Calculated properties

We ran r2SCAN+rVV10 on the (100) face of Y₂MgSe₄ (Fd3̄m) (terminated by a half layer of Mg over Y₂Se₄, from the bulk band edges) and found that its electron affinity is 3.9 eV.
We ran HSE06 on the (10-12) surface of Ba3TeS2 (P-3m1) (ending in Ba3TeS2 over Ba3TeS2, from the bulk band edges) and found that its electron affinity is 2.1 eV.
We ran HSE06 on the (001) surface of Ga2AlSb3 (I-4m2) (ending in half a plane of Ga over Sb and Al, from the bulk band edges) and found that its electron affinity is 3.5 eV.
When the (311) face of LiAlSi (F4̄3m) (terminated by a half layer of Si over Li, from the bulk band edges) is calculated with r2SCAN, the electron affinity is 3.5 eV.
When the (011̄2) face of BaMg₂(PO₄)₂ (R3̄) (terminated by O over Mg, O and O, from the bulk band edges) is calculated with r2SCAN, the electron affinity is 0.2 eV.
We ran HSE06 on the (101) face of BaMg₂Sb₂ (I4/mmm) (terminated by a half layer of Ba over Mg, from the bulk band edges) and found that its electron affinity is 2.0 eV.
We ran r2SCAN+rVV10 on the (011) surface of AgGaTeS (I212121) (ending in S over Ga, from the bulk band edges) and found that its electron affinity is 4.6 eV.
When the (10-1) surface of C10H14N2O8P2Zn2 (P21/c) (ending in H over O (out of HO2), 2 H, half a plane of H and HO2, from the bulk band edges) is calculated with HSE06, the electron affinity is 3.1 eV.